Computed values

We ran DFT (r2SCAN) on Ca3TeO6 (R-3) and found that its ΔEf is -2.62 eV per atom.

We ran r²SCAN+U on Cs2KNiF6 (#225) and found that its V/N is 18.0 A^3/atom.

When CsRuCl6 (#166) is calculated with r²SCAN+rVV10, the ρ is 3.31 g/cc, the ΔE vs. competing phases is 8 meV per atom and the cohesion energy is 3.10 eV per atom.

We ran DFT (r2SCAN) on Th5Sn3B (#193) and found that its V/N is 28.3 A^3/atom.